ScTa(PO4)2(SO4) [No. 9], (100) surface plane | r²SCAN (remark: may be polar) | surface formation energy 0.99 J/m2
LuCo3 [No. 221] | r²SCAN | largest atom-resolved magnetic moment 1.48 Bohr magnetons | net magnetization 0.79 T | absolute spin polarisation at the Fermi level 89 % | ferromagnetic stabilization energy relative to the lowest competing magnetic order 87 meV per magnetic atom
Rb2US4 [No. 139], interstitial silver atom (Ag(i)) | r²SCAN+rVV10, against HSE06's band edges | position of the defect's donor level below E_CBM 0.18 eV | deepest defect transition level, from the nearer of the VBM and CBM 0.18 eV
LiCu3 [No. 139] | GGA-PBEsol | average volume per atom 11.4 Å^3/atom